First-principles data

formula	space group	system	theory	result
BaIn(BF₄)F₂	P1	-	r2SCAN+rVV10	E above hull 63 meV atom⁻¹; energy of cohesion 5.08 eV/atom; mass density 4.52 g/cc
delta-yttrium disilicate	Pnma	-	r²SCAN	distance between the nearest silicon and oxygen atoms 1.61 Å; distance between the nearest yttrium and oxygen atoms 2.22 Å
CaBi₆O₄(PO₄)₄	P-1	-	r²SCAN	Ca rms displacement from equilibrium along a, ⟨u_a²⟩^(1/2), at 298 K 0.131 Å; root-mean-square displacement of calcium atoms along b at 298 K 0.095 Å; rms displacement of Ca along c at 298 K 0.119 Å; Bi rms displacement from equilibrium along a, ⟨u_a²⟩^(1/2), at 298 K 0.084 Å; root-mean-square displacement of bismuth atoms along b at 298 K 0.084 Å; rms displacement of Bi along c at 298 K 0.089 Å
Sc3AsTe3	P63/m	at 300 K	r2SCAN+rVV10	wavenumber below which vibrational modes carry 50% of the heat current 36 1/cm; wavenumber below which vibrational modes carry 90% of the heat current 101 1/cm